Task: estimate the DFT (r2SCAN) result for N on O's site in amorphous Ga-Zn oxide (Ga:Zn = 1:5) (charge 0, with N bonded to Ga at 1.87 Å, Ga at 1.89 Å, Zn at 1.95 Å) (remark: a learned potential made the glass).
Answer: Bader charge q_Bader of that N -1.20 e

Q: What does rev-vdW-DF2 give for the SiI3CH3/HfSi(210) adsorption system (Si-terminated surface, crystal axes chosen so that b < c < a) (remark: this method missed its lab check on binding energies; an adsorbate has partly split; some starts fell apart, so it may be short-lived)?
A: The harmonic Gibbs free energy of adsorption at 10 Pa and 200 °C is -1.07 eV, the harmonic Gibbs free energy of adsorption at 10 Pa and 300 °C is -0.80 eV and the harmonic Gibbs free energy of adsorption at 10 Pa and 400 °C is -0.54 eV.

Q: What does r²SCAN+rVV10 give for the band of the bend of CH bonded to two C and Ru (mixed with the C-C stretch of CH bonded to two C and Ru; the highest in wavenumber of 5 such; 2 modes per cell) at the reacting site after the step O-H* + RuCp2 → O-Ru(C5H5)* + CpH on hydroxylated α-cristobalite SiO2(101) (single silanols, 4.9 OH/nm²) (1.6 nm² supercell) (remark: such values missed their lab check in r2SCAN+rVV10; the product may have lower forms)?
A: The intensity-weighted centroid of the harmonic frequencies is 1413 cm^-1 and the harmonic vibrational frequency upon H-to-D isotopic substitution is 1293 cm^-1.

Task: estimate the RPBE + harmonic transition-state theory on rescaled rev-vdW-DF2 geometries and vibrations result for inward hopping of N at the Ru (10-10) facet (nitrogen at 1.4 atoms per nm², moving from its lowest energy minimum at depths up to 2.15 Å to its lowest at depths of 2.15 to 4.3 Å).
Answer: base-10 logarithm of the rate constant in s⁻¹ at 200 °C -9.8, base-10 logarithm of the rate constant in s⁻¹ at 300 °C -5.9 and base-10 logarithm of the rate constant in s⁻¹ at 400 °C -3.1